First-principles data

When strontium orthogermanate (Sr2GeO4) [Pna21, #33] (temperature: 300 K) is calculated with r2SCAN, the force from third-order IFCs as % of that from second-order IFCs at classical thermal displacements is 17, the 4ph percentage of the scattering rate of heat-carrying modes is 12 and the wave-like tunneling share of κL in percent is 41.